r2SCAN meta-GGA predicts that Y substituting for La in CeLaO2 (R-3m) (1 in 7) has a D(E) averaged from about 0.4 eV below to about 0.4 eV above EF of 1.083 states/eV per atom. HSE06 hybrid DFT gives PdNiSn4 (P21/c) (remark: doubtful: it includes the strain energy of another functional's geometry) an enthalpy of formation of -0.21 eV atom⁻¹. SOGGA gives Nb substituting for Pt (Nb_Pt) in PtSn3S7Te (R3m, No. 160) (1/4 substitution) a computed gap between the highest occupied and lowest unoccupied levels of 0.000 eV. r2SCAN meta-GGA predicts that the Zr-Ir-Co compound Zr4Ir3Co (Pm, No. 6) has a cell volume per atom of 17.8 Å³ per atom.